At the PBE level, β-Si3N4 (P63/m) (started as P63/m) (remark: doubtful: it includes the strain energy of another functional's geometry) shows an energy relative to the P31c structure of -0.01 meV/atom.